Calculated properties

We ran rVV10 on monoclinic C4MnNS5 [No. 15] and found that its lattice constant a is 12.60 Å, its lattice constant b is 6.917 Å, its lattice constant c is 11.33 Å, its density is 1.899 g/cm³, its mean distance to the nearest neighbour is 1.566 Å and its β of the conventional cell is 100.8 °.
When monoclinic C18H10Cl2O2S2 [No. 14] is calculated with rVV10, the formation energy is -0.20 eV per atom.